At the r2SCAN level, MoTaNbAlC3 (Pm) shows a mean distance from Nb to its 3 nearest neighbours of 2.188 Å and a mean distance from Ta to its 3 nearest neighbours of 2.186 Å.